Calculated properties

Crystal & Space group & Case & Method & Remark & Result \\
\hline
TaCo2Al & Fm-3m & +1% biaxial strain in the (001) plane, other dimensions held & PET-OMat-S (machine-learned potential) & - & total energy per atom referenced to zero strain 3.577 meV atom⁻¹; direction-averaged in-plane stress σ$_{ip}$ (positive for tension) 4.331 GPa \\
LiNbO3-type O$_{3}$SnZn & - & +3.6% strain along [1-100], no Poisson relaxation & rigid-ion Morse (force field) & - & total energy per atom referenced to zero strain 12.88 meV atom⁻¹; uniaxial tensile stress (negative in compression) 10.01 GPa \\
O$_{5}$SW$_{2}$ & P4mm, tetragonal & shear strain of +1.2% between the [001] and [110] directions & PET-OMat-S (machine-learned potential) & - & total energy per atom referenced to zero strain 0.067 meV atom⁻¹; shear stress 0.096 GPa \\
Al$_{5}$PtTi$_{4}$ & P4/m, tetragonal & -1.2% uniaxial strain parallel to [001] & EAM (force field) & doubtful: it relaxed to a cell whose proportions differ from the given one's by over 8% & total energy per atom referenced to zero strain 0.733 meV atom⁻¹; uniaxial tensile stress (negative in compression) -1.141 GPa \\
HgMgTe$_{4}$Zn$_{2}$ & Amm2, orthorhombic & -1% (010) biaxial strain & DFT-r2SCAN & - & total energy per atom referenced to zero strain 1.686 meV atom⁻¹; direction-averaged in-plane stress σ$_{ip}$ (positive for tension) -0.833 GPa \\
AsNb & I4$_{1}$md, tetragonal & shear strain of +1.12% between the [001] and [110] directions & DFT-HSE06 & - & total energy per atom referenced to zero strain 0.432 meV atom⁻¹; shear stress 0.792 GPa \\
chalcopyrite As$_{2}$CdSi & - & -0.75% (100) biaxial strain & PET-OMat-S (machine-learned potential) & - & total energy per atom referenced to zero strain 0.698 meV atom⁻¹; direction-averaged in-plane stress σ$_{ip}$ (positive for tension) -0.630 GPa \\
C$_{3}$Si & Pmma, orthorhombic & +4.5% biaxial strain in (001), no Poisson relaxation & Tersoff (force field) & doubtful: it relaxed to a cell whose proportions differ from the given one's by over 8% & total energy per atom referenced to zero strain 216.8 meV atom⁻¹; direction-averaged in-plane stress σ$_{ip}$ (positive for tension) 51.50 GPa \\
NiO$_{3}$Se & Pnma, orthorhombic & -4.5% (001) biaxial strain & MACE-MPA-0 (machine-learned potential) & not the ground state & total energy per atom referenced to zero strain 28.08 meV atom⁻¹; direction-averaged in-plane stress σ$_{ip}$ (positive for tension) -9.056 GPa \\
O$_{5}$Sc$_{2}$Sr$_{2}$ & P4/mmm, tetragonal & -0.75% (100) biaxial strain & DFT-PBEsol & - & total energy per atom referenced to zero strain 0.499 meV atom⁻¹; direction-averaged in-plane stress σ$_{ip}$ (positive for tension) -0.731 GPa \\
Sc2Mn2Ga2C & C2/m & -1.6% biaxial strain in the (001) plane & MACE-MPA-0 (machine-learned potential) & - & total energy per atom referenced to zero strain 4.294 meV atom⁻¹; direction-averaged in-plane stress σ$_{ip}$ (positive for tension) -3.103 GPa \\
Hg2Cd3S4Te & R3m & +0.75% biaxial strain in the (10-10) plane & SevenNet-0 (machine-learned potential) & - & total energy per atom referenced to zero strain 0.579 meV atom⁻¹; direction-averaged in-plane stress σ$_{ip}$ (positive for tension) 0.432 GPa \\